DFT results

We ran RPBE on Ti adatom on C49 TiSi2(001) (Si/Ti-terminated) (ideal bulk termination) (remark: not checked against measurements; its lowest form is Ti on Si's site plus Si adatom; uses lower magnetic states in which it wasn't relaxed; this ideal face wouldn't be stable in equilibrium) and found that its ΔEf^eff vs. stoichiometric bulk at 300 °C is 1.47 eV.

We ran DFT (r2SCAN) on vacancy-assisted ruthenium migration in V2AlC (P6_3/mmc, No. 194) (on the Al sublattice, in a pair with one Al vacancy) (remark: not checked against measurements; activation energies built on it missed their lab check) and found that its activation energy for migration within the (001) plane is 1.13 eV and its highest saddle-point energy for solute jumps, relative to the most stable solute–vacancy pair is 1.13 eV.

We ran r2SCAN+rVV10 on the reaction O-[C3H9Si]* + Hf(NMe2)4 → O-Hf(NMe2)3* + [C3H9Si]NMe2 (Hf(NMe2)4 = tetrakis(dimethylamido)hafnium) at a full inhibitor layer of (dimethylamino)trimethylsilane (bound by SiMe3(NMe2) + H* → SiC3H9* + C2H7N; 2.5 per nm²), less one molecule per cell, on amorphous HfO2 with 6.7 OH per 100 Å² of surface (lateral cell area: 1.19 nm²) (remark: not checked against measurements; one patch of a glass that a learned potential made; other bonds change too) and found that its adsorbed-product state energy with respect to the isolated reactants is -1.70 eV and its reaction energy to the fully separated products, referenced to the separated reactants is -0.61 eV.

When the reaction O-[C5H13O2Si]* + Hf(NMe2)4 → O-Hf(NMe2)3* + [C5H13O2Si]NMe2 (Hf(NMe2)4 = tetrakis(dimethylamido)hafnium) at a full inhibitor layer of trimethoxy(propyl)silane (bound by Si(nPr)(OMe)3 + H* → SiC5H13O2* + CH4O; 1.8 per nm²) on TiN(111), with a full layer of O in the places of the next N, and H on one O in three (1.62 nm² cell, gas at 10 Pa) is calculated with transition-state theory on rev-vdW-DF2//r2SCAN+rVV10 (remark: not checked against measurements; from a constrained structure, not a true saddle; other bonds change too; the final products' energy is unknown; with estimated vibrations), the log10 of net reaction events per site per second at 150 °C, disregarding competing reactions is -51.8, the log10 of net reaction events per site per second at 250 °C, disregarding competing reactions is -42.9 and the log10 of net reaction events per site per second at 350 °C, disregarding competing reactions is -36.9.